Crystal & Space group & System & Functional & Remark & Result \\
\hline
trigonal C$_2$N$_2$Nb$_3$W & P3m1, trigonal & - & DFT (PBEsol) & - & electronic DOS in a window of about ±0.2 eV centered on the Fermi energy 0.256 states/eV per atom \\
CaAg2GeO4 & I222 & on the lattice of SrAg2GeO4 & vdW-DF-cx & - & electronic DOS in a window of about ±0.2 eV centered on the Fermi energy 0.048 states/eV per atom \\
rhombohedral AlFe$_3$Mg$_2$ & R-3m, rhombohedral & - & BLYP & - & electronic DOS in a window of about ±0.2 eV centered on the Fermi energy 0.925 states/eV per atom; near-E$_F$ spin polarization -43.94 %; largest local spin magnetic moment μ$_{spin}$ 1.971 Bohr magnetons \\
cubic BaO$_6$ScSrTi & F-43m, cubic & - & AM05 & - & electronic DOS in a window of about ±0.2 eV centered on the Fermi energy 0.591 states/eV per atom \\
WMoSi3C5 & R3m & -4.5% biaxial strain in the (0001) plane & MN15-L & - & electronic DOS in a window of about ±0.2 eV centered on the Fermi energy 0.404 states/eV per atom \\
cubic RhRuTiTl & F-43m, cubic & at the lattice parameters of TiRuRhAl & WC & - & electronic DOS in a window of about ±0.2 eV centered on the Fermi energy 0.157 states/eV per atom; mean Fermi speed 3.838 10⁵ m/s \\
orthorhombic Al$_5$Ru$_3$Ti & Imm2, orthorhombic & under an applied pressure of 2.5 GPa & DFT-LDA & - & electronic DOS in a window of about ±0.2 eV centered on the Fermi energy 0.437 states/eV per atom \\
Ba4Pt & Pm-3m & +1.5% biaxial strain in the (001) plane, other dimensions held & r2SCAN-L & - & electronic DOS in a window of about ±0.2 eV centered on the Fermi energy 0.803 states/eV per atom \\
rhombohedral CoFe$_3$Nb$_2$ & R-3m, rhombohedral & - & MS-PBEl & - & electronic DOS in a window of about ±0.2 eV centered on the Fermi energy 0.998 states/eV per atom; near-E$_F$ spin polarization -2.45 %; largest local spin magnetic moment μ$_{spin}$ 1.810 Bohr magnetons \\
PdSn4 & Ccce & +3% biaxial strain in the (001) plane, other dimensions held & DFT (r2SCAN) & doubtful & electronic DOS in a window of about ±0.2 eV centered on the Fermi energy 0.402 states/eV per atom; strain-induced change in total energy 17.09 meV/atom \\
orthorhombic AlMgRu & Amm2, orthorhombic & - & vdW-DF-cx & - & electronic DOS in a window of about ±0.2 eV centered on the Fermi energy 0.398 states/eV per atom \\
monoclinic Se$_4$TiW & P2/m, monoclinic & - & DFT-LDA & - & electronic DOS in a window of about ±0.2 eV centered on the Fermi energy 0.584 states/eV per atom \\